DFT results

transition state in the aqueous cleavage of the Ge-Ge bond of GeH2(GeH3)-GeH3 (a cluster model of germanium) by HF, no further explicit waters, etchant at 1 mol/L, direct path with no adduct; at this point: Ge-F forms, Ge-Ge breaks and H transfer
functional: ωB97M-V/SMD//B3LYP-D4
Wiberg bond index of the Ge–Ge bond to the leaving group: 0.35
intrinsic atomic orbital (IAO) charge on the Ge center: 0.44 e
intrinsic atomic orbital (IAO) charge of the departing germanium: 0.52 e
Wiberg bond index (WBI) for the incipient Ge–F bond: 0.06

first transition state in the aqueous cleavage of the Ge-Ge bond of Ge(OH)3-GeH3 (a cluster model of germanium) by F⁻ with NH4⁺, 3 further explicit waters, etchant at 1 mol/L, its parts already together, associative path; at this point: Ge-F forms
functional: ωB97M-V/SMD//B3LYP-D4
Wiberg bond index of the Ge–Ge bond to the leaving group: 0.90
intrinsic atomic orbital (IAO) charge on the Ge center: 1.35 e
intrinsic atomic orbital (IAO) charge of the departing germanium: 0.26 e
Wiberg bond index (WBI) for the incipient Ge–F bond: 0.17